Computed values

Zr4CoRu3Si4 (P-1) / HSE / N(E) within ~0.4 eV of EF 0.390 states/eV per atom
Pd2Cu3Ag2 (#8) / GGA-PBEsol / V/N 13.9 Å³/atom
Ag2SnSSe2 (#8), Cd_Ag, 1-in-12 replacement / GGA-PBEsol (remark: doubtful) / substitutional energy -0.55 eV
YRu2Ga2C (P4/mmm), neutral Y-on-Ru antisite, 24-atom cell / GGA-PBEsol / N(E) within ~0.4 eV of EF 0.485 states/eV per atom
(1 0 0) MgMnCu2S4 surface (#121), film 8.0 angstroms in thickness / PET-OMat-S (machine-learned potential) / surface formation energy 0.80 J/m2
Ba2CdAsBi (#36), C_As, 1-in-6 replacement / PET-OMat-S (machine-learned potential) / substitutional energy 4.56 eV
NbWS3Se (#156), V_Se^{0} (site 1 of 2), 48-atom supercell, elemental reference states / r²SCAN (remark: doubtful: it includes the strain energy of another functional's geometry) / formation energy 3.06 eV
(1 1 1) RhNi3 surface (#221), film 6.2 angstroms in thickness / GGA-PBEsol / mean nearest-neighbor separation 2.483 Å / film thickness (nucleus to nucleus) 4.125 Å / shortest nearest-neighbor distance 2.475 Å
(0 1 0) Sr5AgO6 surface (#12), film 10.5 angstroms in thickness / r2SCAN+D4 / work function φ 2.45 eV
(0 0 1) InAl8 surface (#139), film 6.0 angstroms in thickness / r²SCAN / mean nearest-neighbor separation 2.835 Å / film thickness (nucleus to nucleus) 4.766 Å / shortest nearest-neighbor distance 2.794 Å
(1 1 0) Ru2NiGeSi2 surface (#123), film 6.3 angstroms in thickness / MACE-MPA-0 (machine-learned potential) / surface formation energy 1.07 J/m2
Pt3Ag2 (P-3m1) / r²SCAN / lattice parameter a 2.766 Å / c-axis lattice parameter 11.99 Å / calculated density 16.74 g cm⁻³ / mean nearest-neighbor separation 2.766 Å / shortest nearest-neighbor distance 2.766 Å